Within rev-vdW-DF2, CH2CNHCH_ads on rhodium (111) is found to have a d(C_ads–Rh_surf), shortest of 1.91 Å, a length of the C–H bond in the adsorbed state of 1.10 Å, a d_max(C-N) within the adsorbate of 1.42 Å, a length of the N–H bond in the adsorbed state of 1.03 Å and a r(C–C) within the adsorbate of 1.47 Å.